compound & method & remark & reaction enthalpy at 298 K [eV] \\
\hline
reaction MoOCl4(g) + 2 NH3(g) → Mo(s) + N2(g) + 4 HCl(g) + H2O(g) & ωB97M(2) with measured sublimation enthalpies & the same calculation in ωB97M-V missed its lab check & 0.61 \\
reaction 1/2 [RhCl(CO)2]2(g) + 1/6 B2H6(g) → Rh(s) + 1/3 BCl3(g) + 2 CO(g) + 1/2 H2(g) & ωB97M-V with measured sublimation enthalpies & this method missed its lab check & 0.04 \\
the reaction Ru(EtCp)2(g) + 37/2 O2(g) → Ru(s) + 14 CO2(g) + 9 H2O(g) & ωB97M(2) with measured sublimation enthalpies & the same calculation in ωB97M-V missed its lab check & -78.83 \\